Rb3MnCl5 [No. 140], same cell size and shape as Cs3MnCl5 by HSE => magnetic moment 0.56 μB per atom
Fe6AlGe2 [P-62m] by HSE (remark: doubtful: it relaxed to a cell whose proportions differ from the given one's by over 8%) => magnetic moment 1.84 μB per atom
FeGe2 [No. 140], uniaxial strain ε = +1.5% along [001] by WC => magnetic moment 0.40 μB per atom
UWB4 [No. 65], biaxially strained by +3% in the (001) plane, cell otherwise fixed by HSE (remark: doubtful) => magnetic moment 0.29 μB per atom
MoPd2Ag [P4/mmm], at 16 GPa by HSEsol => magnetic moment 0.79 μB per atom
InMnGaCl6 [No. 149], FM by vdW-DF-C09 => magnetic moment 0.56 μB per atom
Cr3Se4 [No. 2], biaxially strained by +3% in the (001) plane, cell otherwise fixed by HISS => magnetic moment 0.00 μB per atom
Cu2NiO2 [No. 15], spin-parallel state by HSE => magnetic moment 0.40 μB per atom
FeRh4AgGa2 [No. 123] by GGA-PBEsol => magnetic moment 0.56 μB per atom
Ta3Co7FeAl [No. 156] by r²SCAN => magnetic moment 1.14 μB per atom
TaCo7 [Fm-3m] by HSE03 => magnetic moment 1.46 μB per atom
C10H8Cl2CuI2N2 [No. 2] by GGA-PBEsol => magnetic moment 0.04 μB per atom